Simulation summary

## monoclinic ZrO2 [P21/c], interstitial Mn, in the lowest form on its migration path
HSE06 hybrid DFT results
remark: a rival form or path lies close; not checked against measurements
relaxation volume in charge state +3 with the Fermi level at the valence band maximum: 9.5 Å³
ΔV_rel (q = +3, EF = EC): 7.8 Å³

## hydrogenated amorphous silicon carbide (SiC:H) with 42% H (modelled as Si40C44H60), reaction Si-Si + HF → Si-F + H-Si of one molecule with one Si-Si bond, at one 2.4 Å bond picked as typical, with the attacked Si bonded to 1 H, 1 C and 2 Si, and the leaving Si to 3 C and 1 Si at angles of 89°, 111° and 119° to the bond
r2SCAN+rVV10 results
remark: the glass is a bond-switching model; other bonds change too; the highest of 2 saddles
ZPE of the transition state minus that of the free gas and the empty glass: -0.08 eV

## Hf0.5Zr0.5O2 doped with 12.5% W (cation-site basis) in the polar orthorhombic Pca2_1 phase, with 6.25% cation vacancies (cation-site basis) as charge compensation, fully relaxed, one Zr14Hf12W4O64 SQS, uniform switching through the tetragonal P4_2/nmc structure
HSE06 on r2SCAN+rVV10 geometries results
remark: the polar phase is strongly distorted; the tetragonal structure is distorted
calculated energy gap (at the transition state): 3.79 eV

## AlN(10-10), with one NH2 on each top Al and one H on each top N, band of the Al-N stretch of NH2 bonded to Al (mixed with the motion of the slab's own bonds; one mode per cell) at the reacting site after the step N-H* + Hf(NMe2)4 → N-Hf(NMe2)3* + HNMe2, 0.9 nm² cell
r2SCAN+rVV10 results
remark: not checked against measurements; noisy force constants; the product may have lower forms
out-of-plane IR intensity per cell: 16 km/mol

## θ-Al2O3 [C2/m], vacancy of Al next to a vacancy of O, charge 0, spin 1/2, on the Al site with 4 O at a mean 1.77 Å and the O site with 3 Al at a mean 1.83 Å, about Cs symmetry, nucleus: Al with 6 O at 1.88 to 1.96 Å, part of the defect, 3.6 Å from the atom with the most spin
DD-PBE0 on HSE06 geometries results
remark: the isotropic part lacks core polarization
a_iso(²⁷Al): -0.44 MHz
axial part b of the aluminum-27 hyperfine interaction (A∥ = A_iso + 2b): 0.43 MHz

## gaseous AsCl2(SH)⁺, doublet, cation of: dichloro(sulfanyl)arsine
ωB97X-D3(BJ) results
ZPE correction: 0.349 eV
min. harmonic vib. freq.: 131 cm⁻¹
max. harmonic vib. freq.: 2701 cm⁻¹

## low-density a-InGaZnO4 (ρ = 4.75 g/cm³), In atom (bonded to 5 O; 3.21 Å from the defect) at interstitial H (charge +1; as a hydroxyl; nearest metals Ga at 2.5 Å, Ga at 2.5 Å, Zn at 2.6 Å, In at 2.9 Å and In at 3.2 Å)
r2SCAN meta-GGA results
remark: not checked against measurements; a learned potential made the glass; the structure isn't a minimum in HSE06; without the cell's charged background, about 0.2 eV higher per unit of positive charge; with the core hole its sign may differ
initial-state indium 1s core-electron binding energy minus its mean value in the film without defects: 0.13 eV
initial-state In 1s core-level binding energy shift relative to the same atom in the defect-free structure: 0.09 eV

## hydroxylated α-cristobalite SiO2(101) (single silanols, 4.9 OH/nm²), band of the skeletal bend at CH bonded to two C and Ru (mixed with the antisymmetric Ru-C stretch of CH bonded to two C and Ru; the lower in wavenumber of 2 such; 2 modes per cell) at the reacting site after the step O-H* + RuCp2 → O-Ru(C5H5)* + CpH, cell area 1.6 nm²
GGA-PBEsol results
remark: such values missed their lab check in r2SCAN+rVV10; the product may have lower forms
intensity-weighted band center in the harmonic approximation: 567 cm⁻¹

## Cu2O(100) with a bridging OH density of 5.6 nm⁻², as a model of the native oxide on Cu, reaction BuPO3H2 → O2P(OH)Bu* + H* (by O-H scission; BuPO3H2 = butylphosphonic acid), in-plane cell area 1.43 nm², pressure of the gas 10 Pa
transition-state theory on HSE06-D3(BJ)//r2SCAN+rVV10 results
remark: r2SCAN+rVV10 missed its lab check on sticking probabilities; a lower path may exist; with estimated vibrations
log10 of the rate constant from the adsorbed state in s⁻¹ at 250 °C: 6.8

## perovskite polymorph of LaScO3, monodomain epitaxial (111) film, misfit strain 0%, P21/c symmetry, a ≤ b ≤ c in pseudocubic notation, at 0 K and constant strain
DFT-LDA results
remark: not checked against measurements; functionals give different space groups
isotropic average of the static dielectric tensor: 30.3
out-of-plane static dielectric constant: 29.4
static dielectric constant along a: 30.7
εb(0): 30.2
static dielectric constant along c: 30.2

## interstitial Mo in amorphous GeSe2, charge state +2, averaged over the lowest-energy site in each cell
r2SCAN meta-GGA results
remark: a learned potential made the glass; the guest binds to a flaw of the glass in some cells
Bader partial charge of molybdenum: 1.22 e
total spin magnetic moment: 1.3 Bohr magnetons

## an isolated pair of neutral S and Ni atoms, lowest electronic state found, relative to the separate atoms
scalar-relativistic ωB97M-V results
remark: not checked against measurements
E_int at R = 0.2 Å: 8531.9 eV
E_int at R = 0.25 Å: 5340.5 eV
E_int at R = 0.3 Å: 3488.8 eV
E_int at R = 0.35 Å: 2346.0 eV
E_int at R = 0.4 Å: 1623.0 eV
E_int at R = 0.45 Å: 1161.2 eV

## reaction MoO2Cl2* + Si* → MoO2Cl* + SiCl* on Si-terminated Mo3Si(110)
rev-vdW-DF2 results
remark: this method missed its lab check; the barrier may be too low, as DFT didn't follow the whole path
activation barrier with respect to the separately adsorbed reactants: 0.83 eV

## gaseous GeCl3(NEtMe), name: trichloro(ethylmethylamino)germane
ωB97M-V without VV10//ωB97X-D3(BJ) results
permanent dipole moment: 2.80 D

## wurtzite AlN alloyed with Lu at 33.3% of the cation sites, (0001) film, biaxial strain ε = +2%, one quasi-random cation arrangement in an Al32Lu16N48 cell
r2SCAN+rVV10 results
V/N_cation: 24.66 Å³
c-to-a ratio: 1.478
ū (cell-averaged internal parameter): 0.4031
average in-plane normal stress, (σ1 + σ2)/2, tension positive: 5.3 GPa

## gas-phase reaction Ru(C2H5)Cp(CO)2 + Si(OH)(NH2)3 → Ru(OSi(NH2)3)Cp(CO)2 + C2H6, second reactant: a molecular model of a silanol on nitride; surface modeled: silicon nitride
ωB97M-V//ωB97X-D3(BJ) results
remark: not checked against measurements
heat of reaction ΔH at 298 K: -3.1 kJ mol⁻¹
Gibbs free energy of reaction at 100 °C and 1 bar: 10.1 kJ mol⁻¹
Gibbs free energy of reaction at 200 °C and 1 bar: 14.6 kJ mol⁻¹
Gibbs free energy of reaction at 300 °C and 1 bar: 19.2 kJ mol⁻¹
Gibbs free energy of reaction at 400 °C and 1 bar: 24.0 kJ mol⁻¹

## Ti(CH3C(CH2)CH3)Br3 on Al-terminated Al3Ti(110)
rev-vdW-DF2 results
remark: some starts fell apart, so it may be short-lived
closest Ti(ads)–Al(surf) contact: 2.74 Å
nearest-neighbor distance from adsorbate Ti to surface Ti: 2.77 Å
closest Br(ads)–Al(surf) contact: 2.50 Å
closest C(ads)–Al(surf) contact: 2.08 Å
longest titanium-bromine bond length in the adsorbate: 2.68 Å
intramolecular Ti–C bond length of the adsorbed species: 2.44 Å

## amorphous Rh80N20, melt-quenched
GGA-PBEsol results
remark: some light atoms bonded to each other; a learned potential made the glass
minimum N–N interatomic distance: 1.20 Å
min. N-to-Rh NN distance: 1.86 Å
minimum Rh–Rh interatomic distance: 2.45 Å

## gas-phase cleavage of the parent ion IrOCl⁺ into the fragment ion IrO⁺ and atomic Cl
ωB97M-V//ωB97X-D3(BJ) results
remark: not checked against measurements
energy of dissociation at 0 K: 3.29 eV

## surface reaction SiH3SiH2(a) → SiH3(a) + SiH2(a) on ZrSi2(021) terminated by Si (cell with c < a < b)
rev-vdW-DF2 results
remark: not checked against measurements
energy of reaction with all species adsorbed separately: -0.72 eV

## first transition state (TS1) along the pathway by which HF breaks the Si–O bond of Si(OH)3-OSiF3 (a cluster representing SiO2) in water, 3 further explicit waters, etchant at 1 mol/L, associative path; at this point: Si-F forms and 2 H transfers
ωB97M-V/SMD//B3LYP-D4 results
Si–O(leaving group) Wiberg bond index: 0.59
q_IAO(central Si): 1.93 e
q_IAO(leaving O): -1.02 e
WBI of the forming Si–F bond: 0.18

## Mo_6 cluster on a 1T-SnS2 monolayer, lowest-energy isomer identified, without surface reaction
GGA-PBEsol results
remark: the same calculation in r2SCAN+rVV10 missed its lab check; rests on an intact structure that is metastable against reacting with the surface; the program warned about an electronic state
Eb/n relative to isolated adatoms (positive = attractive): 0.34 eV
formation energy per atom relative to the bulk metal: 1.77 eV
Eb/n relative to isolated gas-phase atoms (positive = bound): 5.35 eV
splitting energy into 3-atom + 3-atom adsorbed clusters: 3.23 eV

## reaction Al(CH3)3* + CuCl* → Al(CH3)3Cl* + Cu* on Cu(111)
harmonic transition-state theory on rev-vdW-DF2 results
remark: this method missed its lab check on barriers; the path may rise further; a lower minimum than the products' lies just after the saddle; only an estimate, as no saddle converged
log10 of the backward rate constant in site⁻¹ s⁻¹ at 300 °C and unit coverages: 13.1

## NO* → N* + O* on Co/Si-terminated CoSi2(110)
rev-vdW-DF2 results
remark: this method missed its lab check
activation energy (Ea) relative to the adsorbed reactant state: 0.26 eV

## single carbon atom substituted into the ruthenium lattice 4.6 Å beneath the (10-10) face, C does not stay on-site when relaxed
BEEF-vdW on rescaled rev-vdW-DF2 geometries results
remark: the same calculation in rev-vdW-DF2 missed its lab check on pure metals
energy cost of replacing one ruthenium atom by carbon, relative to gaseous CH4 less 2 H2 and to solid ruthenium: 4.56 eV

## Al2Sc [Fd-3m], Cl interstitial defect (Cl_i)
r2SCAN meta-GGA results
relaxation volume V_rel calculated with a supercell of 192 lattice sites: 24.9 Å³
separation between the defect atom and its nearest Al neighbour: 2.26 Å

## hydrogen interstitial (H_i) in amorphous In-Ga oxide with In:Ga = 3:1, EF at CBM, ½H2 as reference state, 180-atom structure no. 5
HSE06 (relaxed in HSE06) results
remark: a learned potential made the glass; the activation energy is too high, to judge by measurements; the highest saddle's energy is only estimated
formation plus migration energy for long-range diffusion, from the lowest-energy site, charge state +1: 0.15 eV

## [MoO2(C3H3O4)(OH)(H2O)]⁰(aq), distorted octahedral, singlet, ligand bound by 2 carboxyl O, protonated at carboxyl O; ligand, in any protonation state: malonate
ωB97M-V/SMD//B3LYP-D4 with no outer waters results
q_IAO(Mo): 1.88 e
intrinsic atomic orbital charge on the malonate ligand: -0.47 e
net IAO charge on coordinated hydroxide: -0.35 e
mean q_IAO per oxo ligand: -0.57 e
net IAO charge on the coordinated water molecule: 0.08 e
most positive IAO partial charge among the hydrogen atoms: 0.439 e

## Mg-doped polar orthorhombic ZrO2 (Pca2₁) with Mg on 3.12% of cation sites and charge-compensating vacancies on 1.56% of O sites, (111) film, biaxial strain ε = +3%, one quasi-random cation arrangement in a Zr31MgO63 cell
HSE06 on r2SCAN+rVV10 geometries results
remark: not checked against measurements; the polar phase is strongly distorted
calculated energy gap (counting any defect levels): 5.21 eV

## anosovite-type tantalum(V) nitride, Cl interstitial defect (Cl_i)
r2SCAN with HSE06 band edges results
remark: a lower state may be missing
highest stable charge q: 1 e
lowest thermodynamically stable charge state: -1 e

## the reaction Mo(NH2)I2* → Mo(HI)(NH)I* on Mo/N-terminated β-Mo2N(001)
RPBE//rev-vdW-DF2 results
remark: the program warned about an electronic state; the barrier may be far too high, as the path may not begin at the reactant's lowest pose; only an estimate, as no saddle converged
activation energy (Ea) relative to the adsorbed reactant state: 2.65 eV

## gaseous FeCpCl(CO)2, name: dicarbonylchloro(cyclopentadienyl)iron
ωB97M-V//ωB97X-D3(BJ) results
weight of Fe-centered 3d orbitals in the relaxed anion's excess-electron orbital: 66 %
weight of C-centered 2p orbitals in the relaxed anion's excess-electron orbital: 16 %
weight of Cl-centered 3p orbitals in the relaxed anion's excess-electron orbital: 12 %
excess-electron orbital RMS radius (optimised anion): 1.6 Å